Crystal, Case, Method, Hirshfeld atomic charge of Hf [e], min. signed Hirshfeld charge on one Cl atom [e], Most positive Hirshfeld charge on a single Cl atom [e], Hirshfeld charge on the 3-dimethylaminopropyl ligand [e], Hirshfeld spin on Hf, Lowest spin population on an individual chlorine atom from Hirshfeld analysis
gaseous HfCl3(dmp)⁺, "doublet, cation of: trichloro(3-dimethylaminopropyl)hafnium", ωB97X-D3(BJ), 0.67, -0.13, -0.12, 0.68, 0.11, 0.00